Computed values

According to r2SCAN+rVV10, Zn₃Sb₂P₄ (Pna2₁) has a calculated minimum direct energy gap of 1.26 eV. According to r²SCAN, CrRuAl₃ (P4mm) has an E_f of -0.42 eV/atom. At the r2SCAN+rVV10 level, Be3Sb2P4 (P21) shows a calculated minimum direct energy gap of 1.33 eV. According to r²SCAN, YTiN2 (R-3m) has a mass per unit volume of 5.83 g/cm³, a formation energy ΔE_cp relative to the most competing phases of 120 meV per atom, a cohesive energy of the solid of 6.43 eV/atom and a DOS at E_F of 0.33 per eV per atom.